First-principles data

| compound | space group | method | remark | E_form [eV/atom] |
|---|---|---|---|---|
| Ta₄WC₅ | I4/mmm, No. 139 | MS0 | doubtful: it includes the strain energy of another functional's geometry | -0.29 |